Simulation summary

Cd<sub>3</sub>Y<sub>3</sub>PtCu<sub>2</sub> (space group P-62m, no. 189) by rSCAN (remark: doubtful: it includes the strain energy of another functional's geometry) → ΔH<sub>f</sub> -0.50 eV atom⁻¹
AgIn (space group P21/m) by DFT (LDA) (remark: doubtful: it includes the strain energy of another functional's geometry) → ΔH<sub>f</sub> -0.02 eV atom⁻¹